First-principles data

MgTl2Se4 (space group P-42m, no. 111) by DFT (r2SCAN) → heat of formation -0.58 eV per atom
Sr2ZnAsSb (space group P21/m, no. 11) by hybrid DFT (HSE06) → heat of formation -0.99 eV per atom
CaSn2 (space group P-3m1, no. 164) by optPBE-vdW → heat of formation -0.46 eV per atom
MgHg2Cd3S3Te3 (space group P31m, no. 157) by DFT (r2SCAN) → heat of formation -0.60 eV per atom
ReWCr10 (space group C2/m, no. 12) by DFT (PBEsol) (remark: doubtful: it relaxed to a cell whose proportions differ from the given one's by over 8%) → heat of formation 0.04 eV per atom
Ti6Sn2O (space group Fm-3m) by hybrid DFT (HSE06) → heat of formation -0.81 eV per atom
NaLiCdO2 (space group C2/m, no. 12) by MACE-MPA-0+D3(BJ) (machine-learned potential) → heat of formation -1.53 eV per atom
Sc2GaSi2 (space group P4/mbm, no. 127) by DFT (PBEsol) → heat of formation -0.73 eV per atom
YAlHfN2 (space group C2/m, no. 12) by HSE06+D3(BJ) → heat of formation -1.37 eV per atom
CaIrRhO6 (space group P312, no. 149) by DFT (r2SCAN) → heat of formation -1.37 eV per atom
SrPtH4 (space group Immm, no. 71) by DFT (PBEsol) → heat of formation -0.57 eV per atom
Zr6Al3CN2 (space group C2/m, no. 12) by r2SCAN-L (remark: doubtful: it includes the strain energy of another functional's geometry) → heat of formation -1.00 eV per atom
SrMg2Sb2O8 (space group R-3, no. 148) by r2SCAN+D3(BJ) → heat of formation -2.18 eV per atom
CrAu2Pd (space group P4/mmm, no. 123) by MACE-MPA-0 (machine-learned potential) → heat of formation -0.02 eV per atom
Na7TaO6 (space group R3) by MACE-MPA-0+D3(BJ) (machine-learned potential) → heat of formation -1.97 eV per atom
Zr2MoN (space group Immm) by PET-MAD-S 1.6 (machine-learned potential) → heat of formation -0.75 eV per atom